HSE06 hybrid DFT gives BaRh2Sn (P63/mmc) (-3% biaxial (10-10) strain at constant perpendicular cell length) a calculated band gap of 0.00 eV.

HSE06 hybrid DFT predicts that Ti2Se3Te (P3m1) (on the lattice of Mo2Se3Te) has a calculated band gap of 0.00 eV.

HSE06+D3(BJ) gives WMo2Se4Te2 (P-6m2) a calculated band gap of 0.85 eV.

HSE06 hybrid DFT gives Li2ZrF6 (P-31m) a calculated band gap of 9.15 eV.

rev-vdW-DF2 gives NbMo3Se3Te5 (P3m1) a calculated band gap of 0.00 eV.

r2SCAN+rVV10 gives C9Fe3O9Te2 (P-1) (at 1 GPa) a calculated band gap of 1.90 eV.

GGA-PBEsol gives Cd2Mg2SeTe3 (P3m1) a calculated band gap of 1.19 eV.

HSE06 hybrid DFT gives Hf5Fe4Al (P4/mmm) a calculated band gap of 0.00 eV.

GGA-PBEsol gives NbMoCr2N2 (P4mm) a calculated band gap of 0.00 eV.

HSE03 predicts that ZnYGaSe2Te2 (C2) has a calculated band gap of 1.62 eV.

HSE06 hybrid DFT gives scheelite-type BaWO4 (I41/a) (-2.4% axial strain in the [001] direction) a calculated band gap of 6.32 eV.

LDA (VWN) predicts that PuRh3 (Pm-3m) has a calculated band gap of 0.00 eV. As measured, PuRh3 (Pm-3m) has a band gap of 0 eV (AuCu3 type, metallic, no gap).

HSE06 hybrid DFT gives NbTe4 (P4/mcc) (biaxially strained by -0.75% in the (100) plane) a calculated band gap of 0.00 eV. Measurements on unstrained NbTe4 (P4/mcc) find a band gap of 0 eV (metallic, no gap).

mBEEF predicts that CuInSe2 (R-3m) (+1.5% biaxial strain in the (0001) plane) has a calculated band gap of 0.00 eV. When unstrained CuInSe2 (phase not stated) is measured, the band gap is 1.01 eV (300 K, slightly Cu-poor, about 23% Cu).

HSE06 hybrid DFT gives MgC2 (P42/mnm) (+1.5% biaxial strain in the (100) plane) a calculated band gap of 3.88 eV.

HSE06+D3 gives Ne (P63/mmc) a calculated band gap of 14.68 eV. Experiment gives Ne (fcc, Fm-3m) a band gap of 21.7 eV.

B1WC gives SO2 (Aea2) (+0.8% axial strain in the [100] direction) a calculated band gap of 4.40 eV.

HSEsol predicts that ZrTe2 (P63mc) has a calculated band gap of 0.00 eV.

B3LYP gives ScTaO4 (Cmmm) (-1% axial strain in the [010] direction) a calculated band gap of 4.10 eV.

r2SCAN+rVV10 predicts that HfTe2 (P63mc) (biaxially strained by +0.8% in the (0001) plane) has a calculated band gap of 0.00 eV.

HSE06 hybrid DFT predicts that AlIn2GaP3Sb (Pm) (biaxially strained by +0.8% in the (001) plane) has a calculated band gap of 1.10 eV.

GGA-PBEsol predicts that NaGaTe2 (P-4m2) (biaxially strained by +1% in the (001) plane) has a calculated band gap of 0.28 eV.

WC predicts that Cs2MnF2Cl4 (I4/mmm) has a calculated band gap of 1.37 eV.

r2SCAN+D3(BJ) predicts that Al6Se5S (P3m1) (biaxially strained by +1.5% in the (0001) plane) has a calculated band gap of 1.44 eV.

optB88-vdW predicts that MgSc2SiO6 (R-3) has a calculated band gap of 4.58 eV.

HSE06 hybrid DFT predicts that NiSe2 (P63/mmc) has a calculated band gap of 0.00 eV.

HSE12s gives TiRuPtCu (Pmmm) (at 6 GPa) a calculated band gap of 0.00 eV.

r2SCAN+D3(BJ) predicts that CTe2 (Pbcn) has a calculated band gap of 0.99 eV.

r2SCAN meta-GGA predicts that CoTi3Cu4 (P4mm) has a calculated band gap of 0.00 eV.

HSE12s gives HfZrTa4Mo2C6 (Pm) (biaxially strained by +0.75% in the (010) plane) a calculated band gap of 0.00 eV.

DD-r2SCANH predicts that Zn4SSe3 (Amm2) (-1.5% axial strain in the [010] direction) has a calculated band gap of 2.80 eV.

GGA-PBEsol predicts that K2SrCdSb2 (P-4m2) (on the lattice of Rb2SrCdSb2) has a calculated band gap of 0.56 eV.